| compound | symmetry | system | method | remark | result |
|---|---|---|---|---|---|
| wurtzite gallium mononitride | - | F interstitial defect, lowest-energy structure on the migration pathway | r²SCAN | a rival form or path lies close; not checked against measurements | lowest principal value of the elastic dipole (positive if it expands the crystal) (charge -1, Fermi level at the valence band top) 9.1 eV; middle principal value of the elastic dipole (positive if it expands the crystal) (charge -1, Fermi level at the valence band top) 9.1 eV; highest principal value of the elastic dipole (positive if it expands the crystal) (charge -1, Fermi level at the valence band top) 12.3 eV |
| clean Cu2O(111) | - | ordered monolayer of the phosphonic acid C12H11O3P (R-PO(OH)2 → RPO3H* + H*, R = biphenyl-4-yl, H* on a surface anion), grafting density 3.23 molecules/nm², 1 per simulation cell | rev-vdW-DF2 | not checked against measurements; a non-stoichiometric surface may be more stable; includes a rearrangement of the surface | reaction energy per molecule (from the uncoated surface and the gas, negative if favourable) -2.85 eV; reaction energy per area (from the uncoated surface and the gas, negative if favourable) -9.2 eV/nm² |
| wurtzite beryllium monoxide | P6_3mc | H interstitial defect, charge -1, C3v symmetry, local vibrational mode: the 2nd highest of 2 | RPBE at r2SCAN's lattice | - | harmonic wavenumber 1647 cm-1 |
| gaseous sextet CoH(SiH3)Cl2 | - | - | ωB97X-D3(BJ) | a species has a lower, rearranged form; a species is a high-lying sextet, not what would really form | dipole moment 2.36 D |
| cristobalite-like germanium(IV) selenide | I-42d | Sn substituting for Se | DD-RSH-CAM | - | transition level above valence band (+2/0) 0.88 eV; transition level below conduction band (+2/0) 1.99 eV; transition level above valence band (0/-2) 2.10 eV; transition level below conduction band (0/-2) 0.77 eV |
| the gas-phase ligand exchange WF6 + SiH2I2 → WF5I + SiH2FI | - | - | ωB97X-D3(BJ) | - | W-I distance (new bond in the first product) 2.60 Å; W-I Mayer bond order (new bond in the first product) 1.25; Hirshfeld charge on the W in the first product 0.85 e; Si-F distance (new bond in the second product) 1.60 Å; Si-F Mayer bond order (new bond in the second product) 1.11; Hirshfeld charge on the Si in the second product 0.39 e |
| bare W(110) | - | reaction HfCp2Cl2 → HfC10H8Cl* + H* + H* + Cl* (in which further bonds part too; HfCp2Cl2 = dichlorobis(cyclopentadienyl)hafnium), 1.13 nm² cell | rev-vdW-DF2//r2SCAN+rVV10 | r2SCAN+rVV10 missed its lab check on barriers; other bonds change too; the saddle covers only part of the step; the saddle may be that of another motion | transition-state energy (relative to the separated reactants) -1.87 eV; largest barrier from a minimum on the path itself 2.26 eV |
| amorphous multicomponent oxide with In, Ga and Zn cations in a mole ratio of 2:2:1 | - | O atom (of a hydroxyl; neighbours Ga at 2.02 Å (which has 5 O), Zn at 2.07 Å (4 O), In at 2.48 Å (6 O); H at 0.979 Å; 0.98 Å from the defect) at interstitial H (charge +1; as a hydroxyl; nearest metals Ga at 2.5 Å, Zn at 2.6 Å, In at 2.8 Å, In at 2.8 Å and In at 3.0 Å) | LAK on r2SCAN geometries | such values missed their lab check; a learned potential made the glass | quadrupole coupling C_Q of ¹⁷O -6.04 MHz; field-gradient asymmetry η 0.71 |
| polar orthorhombic (Pca21) ZrO2 with Sr on 3.12% of the cation sites and compensating vacancies on 1.56% of the O sites | - | (111) film at 0% biaxial strain, one quasi-random Zr31SrO63 cell | HSE06 on r2SCAN+rVV10 geometries | not checked against measurements | theoretical band gap (counting any defect levels) 5.07 eV |
| hydroxylated m-ZrO2(-111) with 4.5 × 10¹⁴ bridging OH/cm² | - | reaction MoCl5 → MoCl4* + Cl* at a full inhibitor layer of (dimethylamino)trimethylsilane (bound by SiMe3(NMe2) + H* → SiC3H9* + C2H7N; 3.0 per nm²), at a gas pressure of 10 Pa, in a 1.33 nm² simulation cell | transition-state theory on r2SCAN+rVV10 | not checked against measurements; from a constrained structure, not a true saddle; in the adsorbed product the ligand only bridges to the surface; the product can fall back, so it assumes a further step that takes 1 s; the top may be a constrained point on the way into the layer; with estimated vibrations | log10 of the net rate per site in s⁻¹, ignoring competing reactions (250 °C) -13.2; log10 of the net rate per site in s⁻¹, ignoring competing reactions (400 °C) -13.4; log10 of the net rate per site in s⁻¹, ignoring competing reactions (550 °C) -13.5 |
| HNMe2 adsorbed on hydroxylated β-Ga2O3(010), with 5.8 terminal OH and 5.8 bridging OH per nm² | - | intact molecule, surface coverage 0.73 nm^-2 | r2SCAN+rVV10 | - | shortest bond from adsorbate N to surface Ga 2.17 Å; shortest hydrogen bond (N-H···O, from the adsorbate's H to the acceptor) 2.16 Å; largest change in C-N bond length on adsorption 0.026 Å; largest change in C-H bond length on adsorption -0.010 Å |
| the aqueous cleavage of the Si-C bond of Si(OH)2F-CH3 (a cluster model of a low-k organosilicate) by HF | - | 3 further explicit waters, etchant at 1 mol/L, an alternative to the lowest path found, associative path | ωB97M-V/C-PCM//B3LYP-D4 | this method missed its lab check | Gibbs energy barrier at 25 °C (largest rise from the reactants or any minimum reached first) 160.1 kJ/mol |